{"formula": "gaseous SiClBrI2⁺", "case": "doublet, rearranged, cation of: bromochlorodiiodosilane", "xc": "ωB97X-D3(BJ)", "unpaired spin population on bromine from Hirshfeld analysis": 0.00, "Hirshfeld spin population ρ_spin of each I": 0.50}
{"formula": "gaseous CFBrI", "case": "name: bromofluoroiodomethyl radical", "xc": "ωB97X-D3(BJ)", "unpaired spin population on bromine from Hirshfeld analysis": 0.14, "unpaired spin population on iodine from Hirshfeld analysis": 0.14}